Calculations on orthorhombic SnBr2 (Pnma) with an independent-particle absorption spectrum (r2SCAN, shifted to HSE06's gap) yield a photon energy at which absorption reaches 1 per μm of 3.14 eV, an electronic permittivity by independent particles of 5.86, a Abbe number of 10.5 and a calculated height of the onset of absorption above the band gap of 0.03 eV.
With r2SCAN+D4 with independent particles and r2SCAN+D4's gap, where absorption reaches 1 per μm, we obtain for orthorhombic SbSCl (Pna2_1) (remark: by direct transitions alone, 0.38 eV above the indirect gap) a photon energy at which absorption reaches 1 per μm of 2.34 eV.
Calculations on Na3TlF6 (R3) (gap: HSE06, wavelength: 589, thickness: 500) with r2SCAN+rVV10 with independent particles and HSE06's gap, where absorption reaches 1 per μm (remark: by direct transitions alone, 0.41 eV above the indirect gap) yield a photon energy at which absorption reaches 1 per μm of 5.90 eV.
With r2SCAN with independent particles and HSE06's gap, where absorption reaches 1 per μm, we obtain for RbBa2SbS5 (I4/mcm) (remark: 0.43 eV above the gap) a photon energy at which absorption reaches 1 per μm of 1.95 eV.
Calculations on Mg2ZrS4 (Cmmm) (gap: own, wavelength: 589, thickness: 500) with r2SCAN with independent particles and LDA's gap, where absorption reaches 1 per μm (remark: by direct transitions alone, 0.10 eV above the indirect gap) yield a photon energy at which absorption reaches 1 per μm of 1.15 eV.
With r2SCAN+rVV10 with independent particles and G0W0's gap, where absorption reaches 1 per μm, we obtain for tetragonal Cs2SCl5 (P4/mmm) (gap: G0W0, wavelength: 589, thickness: 500) (remark: 0.31 eV above the gap) a photon energy at which absorption reaches 1 per μm of 2.77 eV.
Calculations on cubic KSr3SiCl3 (Pm-3m) with r2SCAN+rVV10 with independent particles and r2SCAN+rVV10's gap, where absorption reaches 1 per μm yield a photon energy at which absorption reaches 1 per μm of 0.26 eV.
Calculations on Ba3SrTa2O9 (P63/m) (gap: HSE06, wavelength: 589, thickness: 500) with r2SCAN+rVV10 with independent particles and HSE06's gap, where absorption reaches 1 per μm (remark: by direct transitions alone, 0.14 eV above the indirect gap) yield a photon energy at which absorption reaches 1 per μm of 5.84 eV.